Ca₄HfAs₄ [Cc]
functional: r2SCAN
V/N: 27 Å³/atom

Sr9Ni2Pd19 [R-3m]
functional: r2SCAN
ΔE_f: -0.6 eV/atom

Mo6AgC [I4mm]
functional: r2SCAN
ΔE_f: 0.3 eV/atom

La₂CoAs₄ [Pm]
functional: r2SCAN
mass density: 6.48 g/cm^3
energy relative to competing phases: 173 meV per atom
E_coh per atom: 4.43 eV/atom
density of states at the Fermi level: 0.36 per eV per atom

Pd₂SeS [P2/m]
functional: r²SCAN+rVV10
mass density: 7.27 g/cm^3
energy relative to competing phases: 4 meV per atom
E_coh per atom: 4.09 eV/atom

TeSe2 [C2]
functional: r²SCAN+D4
ΔE_f: 0.0 eV/atom

Zr₂TiO₆ [P1̄]
functional: HSE06
theoretical band gap: 4.6 eV

Fe₄Rh₃Ir₉ [Pm3̄m]
functional: r2SCAN
mass density: 17.14 g/cm^3
energy relative to competing phases: 32 meV per atom
E_coh per atom: 6.29 eV/atom
density of states at the Fermi level: 0.82 per eV per atom